Computed values

1. hydroxylated anatase TiO2 (001) facet with 4.7 singly coordinated OH groups per nm², surface Ti atom (bonded to 5 O, and to O of the adsorbate; 1.6 Å below the adsorbate-free surface's top heavy atom) beside intact adsorbed O3, coverage 0.78 per nm²: r²SCAN ΔSCF on r²SCAN+rVV10 geometries (remark: the real surface's full reconstruction is left out; less sure for a transition metal in a compound) binding energy offset of the titanium 2p3/2 photoemission peak from the substrate's own peak -0.03 eV, Ti 2p3/2 XPS shift due to initial-state effects, measured from the substrate's own peak -0.22 eV, ΔBE_final(Ti 2p3/2) vs. substrate peak 0.19 eV
2. bare, unpassivated (001) surface of the C54 polymorph of TiSi2, surface Ti atom (bonded to 8 Si, and to C of the adsorbate; 0.1 Å below the adsorbate-free surface's top heavy atom) beside intact adsorbed CH2, coverage 0.64 per nm²: PBEsol ΔSCF on r²SCAN+rVV10 geometries (remark: its lab check passed, but had no case like this; the thin slab distorts; the surface is metastable, as it has a lower form) binding energy offset of the titanium 2p3/2 photoemission peak from the substrate's own peak 0.33 eV